DFT results

FeInO3 (space group R-3, No. 148) by r2SCAN+U → shear modulus 77.6 GPa, Young's modulus 205 GPa, Poisson ratio 0.32, density 6.33 g/cm³, hydrostatic bulk modulus 193 GPa, universal anisotropy index 0.20
YFeCrO5 (space group P21/c, No. 14) by r2SCAN+U → shear modulus 82.2 GPa, Young's modulus 214 GPa, Poisson ratio 0.30, density 5.15 g/cm³, hydrostatic bulk modulus 174 GPa, universal anisotropy index 0.32
Ca2Pd6Ge (space group R-3m, No. 166) by r2SCAN → shear modulus 34.1 GPa, Young's modulus 93.0 GPa, Poisson ratio 0.37, density 8.13 g/cm³, hydrostatic bulk modulus 116 GPa, universal anisotropy index 0.31
Sr5YS6 (space group C2/m, No. 12) by r2SCAN+rVV10 → shear modulus 40.3 GPa, Young's modulus 99.2 GPa, Poisson ratio 0.23, density 3.86 g/cm³, hydrostatic bulk modulus 61.1 GPa, universal anisotropy index 0.74
Y4Rh2Pd (space group R-3m, No. 166) by r2SCAN → shear modulus 32.8 GPa, Young's modulus 87.5 GPa, Poisson ratio 0.33, density 6.92 g/cm³, hydrostatic bulk modulus 88.1 GPa, universal anisotropy index 1.4
BaY2MgO5 (space group Immm, No. 71) by r2SCAN → shear modulus 81.0 GPa, Young's modulus 203 GPa, Poisson ratio 0.25, density 5.63 g/cm³, hydrostatic bulk modulus 137 GPa, universal anisotropy index 0.66
La2Mg4NiPd (space group Amm2, No. 38) by r2SCAN → shear modulus 21.9 GPa, Young's modulus 58.0 GPa, Poisson ratio 0.32, density 4.86 g/cm³, hydrostatic bulk modulus 54.8 GPa, universal anisotropy index 2.7
Tb2CoGe2 (space group C2/m, No. 12) by r2SCAN → shear modulus 57.2 GPa, Young's modulus 142 GPa, Poisson ratio 0.24, density 8.69 g/cm³, hydrostatic bulk modulus 88.7 GPa, universal anisotropy index 0.23
Ca2NiCuGa (space group Imm2, No. 44) by r2SCAN → shear modulus 28.7 GPa, Young's modulus 73.8 GPa, Poisson ratio 0.29, density 4.54 g/cm³, hydrostatic bulk modulus 56.3 GPa, universal anisotropy index 0.60
NiIr8 (space group I4/mmm, No. 139) by r2SCAN → shear modulus 204 GPa, Young's modulus 515 GPa, Poisson ratio 0.26, density 21.2 g/cm³, hydrostatic bulk modulus 358 GPa, universal anisotropy index 0.15
Co3Pt7 (space group C2/m) by r2SCAN → shear modulus 96.3 GPa, Young's modulus 255 GPa, Poisson ratio 0.32, density 18 g/cm³, hydrostatic bulk modulus 241 GPa, universal anisotropy index 0.51
C3H6N2O4 (space group P21/c) by r2SCAN+rVV10 → shear modulus 7.7 GPa, Young's modulus 19.6 GPa, Poisson ratio 0.28, density 1.71 g/cm³, hydrostatic bulk modulus 14.3 GPa, universal anisotropy index 2.1
Ti4Ru3Cu (space group Pmmm, No. 47) by r2SCAN → shear modulus 77.4 GPa, Young's modulus 206 GPa, Poisson ratio 0.33, density 8.06 g/cm³, hydrostatic bulk modulus 203 GPa, universal anisotropy index 0.68
Nb2PdS6 (space group C2/m, No. 12) by r2SCAN+rVV10 → shear modulus 26.7 GPa, Young's modulus 67.2 GPa, Poisson ratio 0.26, density 4.60 g/cm³, hydrostatic bulk modulus 34.5 GPa, universal anisotropy index 4.1
HfPdAgIn (space group F-43m, No. 216) by r2SCAN → shear modulus 30.5 GPa, Young's modulus 85.3 GPa, Poisson ratio 0.40, density 11.6 g/cm³, hydrostatic bulk modulus 141 GPa, universal anisotropy index 12
Y5In2Te2 (space group Cmce) by r2SCAN+rVV10 → shear modulus 32.4 GPa, Young's modulus 83.3 GPa, Poisson ratio 0.28, density 6.08 g/cm³, hydrostatic bulk modulus 63.9 GPa, universal anisotropy index 0.40